DFT results

According to rVV10, LaTe2S (Cmcm) has an enthalpy of formation of -1.35 eV per atom.

According to HSE06, the L12 TiAl3(111) surface (Pm-3m) (9.1 Å film) (remark: doubtful) has a work function φ of 4.39 eV.

According to TASK, a Cu_Ge center in MnGaGe (P4/nmm) (1 in 8) has an electronic DOS in a window of about ±0.4 eV centered on the Fermi energy of 0.390 states/eV per atom, a spin polarization around the Fermi energy of -27.46 % and a maximum spin magnetic moment on a single atom of 3.363 μB.

At the r²SCAN+SOC level, the Ti2Te3(001) surface (C2/m) (17.3 Å film) (remark: doubtful: it includes the strain energy of another functional's geometry) shows a surface energy per unit area of 0.32 J/m².